Simulation summary

Formula, Symmetry, System, Theory, Density of states within about 0.2 eV of the Fermi level [states/eV per atom], Energy relative to the unstrained cell [meV/atom], "Mean in-plane stress, positive in tension [GPa]"
rhombohedral In₂CoNiSb₂ (indium cobalt nickel antimonide), "R3m, no. 160", +0.5% equibiaxial strain in (10-10), r2SCAN, 0.305, 0.481, 0.784